In2SbN (P-4m2)
functional: PET-OMAD-S (machine-learned potential)
remark: doubtful: the cell and its end members may not have kept one structure
ΔH_mix relative to InSb (F-43m) and InN (F-43m): 274.5 meV atom⁻¹